Calculated properties

HSE03 run on PbCaTi2O6 (Pmm2), F_O (site 2 of 4), dopant: F, 16.7% (remark: doubtful) finished: total spin magnetic moment of the cell = 0.412 μ_B, highest spin magnetic moment among all atomic sites = 0.392 μ_B
DFT-PBEsol run on InAlNSb (P3m1), (11-20) surface, 3.9 Å film finished: electron affinity (EA) = 3.6 eV